Compound; System; Theory; Remark; avg. ∠M–X–M (X = anion linking MX₆ octahedra) [degrees]; Maximum deviation from 90° of the angles between lattice vectors [degrees]
perovskite-phase CaTiO3 with Bi occupying 2 of the Ca sites and Sc occupying 2 of the Ti sites in 8 formula units; space group P1, single quasi-random configuration, relaxed stress-free cell, referred to pseudocubic axes a ≤ b ≤ c; r²SCAN+rVV10; "not checked against measurements; the perovskite cell's tilts and polarity may come from its cation order"; 152.4; 1.0
perovskite CaTiO3 with 1 Bi and 1 Li both substituting for Ca per 8 formula units; lowest in energy of the configurations tested, no applied stress, space group Pm, referred to pseudocubic axes a ≤ b ≤ c; r²SCAN+rVV10; "not checked against measurements; the perovskite cell's tilts and polarity may come from its cation order"; 152.8; 1.3
perovskite CaTiO3 with 2 Na for Ca and 1 O vacancy in 8 formula units; lowest arrangement found, stress-free, space group P1, pseudocubic axes a ≤ b ≤ c; r²SCAN+rVV10; "not checked against measurements; the perovskite cell's tilts and polarity may come from its cation order"; 155.1; 0.9
perovskite CaTiO3 with 1 Sr for Ca and 1 Hf for Ti in 8 formula units; one quasi-random cell, stress-free, space group P1, pseudocubic axes a ≤ b ≤ c; DFT (PBEsol); "not checked against measurements; the perovskite cell's tilts and polarity may come from its cation order"; 153.9; 1.0